First-principles data

According to hybrid DFT (HSE06), C1 K1 O3 Tl1 [C2/c, no. 15] has a theoretical VBM–CBM gap of 4.5 eV.